compound	symmetry	functional	calculated band-gap energy [eV]
Ga4AsN3	P-43m, no. 215	DFT-r2SCAN	0.00
ordered Zr0.25Hf0.75O2	Pmmm, no. 47	DFT-PBEsol	3.60